Cd2SnGeP4 (space group I-4), +1.2% biaxial strain in the (100) plane; DFT (LDA); volume: 23.1 Å³/atom
MgPbSSe (space group P-6m2); DFT-HSE06; calculated smallest direct gap: 1.547 eV
2H-lead iodide (space group P-3m1); r2SCAN+rVV10; lowest optical phonon at the zone centre (negative if imaginary): 59.34 cm⁻¹; mean lattice thermal conductivity at 300 K: 0.856 W/(m K); lattice thermal conductivity across the c axis at 300 K: 1.067 W/(m K); lattice thermal conductivity along the c axis at 300 K: 0.436 W/(m K); mean lattice thermal conductivity at 300 K with a single isotope of each element: 0.857 W/(m K)
CsMgCuSe₂ (space group Cmme); DFT-PBEsol; calculated band gap: 2.01 eV
Mg₄HfSnO₈ (space group F-43m); DFT-PBEsol; lowest optical phonon at the zone centre (negative if imaginary): 131.3 cm⁻¹; mean electronic relative permittivity: 3.759; mean lattice thermal conductivity at 300 K: 17.02 W/(m K); mean lattice thermal conductivity at 300 K with a single isotope of each element: 17.38 W/(m K); long-wavelength refractive index (mean over directions): 1.939; birefringence (extraordinary less ordinary index): 0.000
Mg₂NF (space group I4₁/amd); DFT-r2SCAN; lattice constant a: 4.173 Å; lattice constant c: 10.05 Å; density: 3.097 g/cm³; mean distance to the nearest neighbour: 2.120 Å; vs lab value: a = 4.186, c = 10.042 Å (tetragonal, powder X-ray diffraction), density = 3.07 g/cm³ (tetragonal, X-ray density, powder X-ray diffraction)
InSn (space group I4₁/amd); DFT-r2SCAN; resistivity times mean free path, ρλ (in the basal plane): 7.994 10⁻¹⁶ Ω m²; resistivity times mean free path, ρλ (along c): 7.296 10⁻¹⁶ Ω m²
Hf2TiS4Se2 (space group Cm); DFT (LDA) (remark: doubtful: the gap is so narrow that the bands may be inverted); hole mass (harmonic mean over directions): 0.257 m_e
Cu₃In (space group I4/mmm); DFT-HSE06; lowest optical phonon at the zone centre (negative if imaginary): 106.5 cm⁻¹
ScCuIn (space group P6₃/mmc); SevenNet-l3i5 (machine-learned potential); bulk modulus: 82 GPa
ordered NaCaAs₀.₇₅P₀.₂₅ (space group P-43m); optB86b-vdW; volume: 26.9 Å³/atom
Heusler TiRu₂Sn (space group Fm-3m); DFT-HSE06; formation energy: -0.85 eV/atom
La₃In₂ (space group Immm), (010)-plane biaxial strain: -3.6%; DFT-r2SCAN; calculated band gap: 0.00 eV
Ti₅CrSe₆ (space group P-31m); DFT-r2SCAN (remark: doubtful: it relaxed to a cell whose proportions differ from the given one's by over 8%); volume: 18.3 Å³/atom
CSe (space group Pnma), pressure: 1.5 GPa; rVV10; calculated smallest direct gap: 1.667 eV
Ru₃Rh₂Pt (space group P3m1); DFT (LDA); volume: 13.4 Å³/atom